(101) surface of α-cristobalite SiO2 with a single-silanol density of 4.9 nm⁻², C atom (in a molecule with no bond to the surface; bonded to 2 H and 2 C; one of 2 alike) of intact adsorbed BuOH, adsorbed at an areal density of 0.61/nm²
functional: r²SCAN+rVV10
bond length C-H: 1.09 Å
shortest bond length C-C: 1.52 Å
longest bond length C-C: 1.53 Å
height above the adsorbate-free surface's top heavy atom: 1.6 Å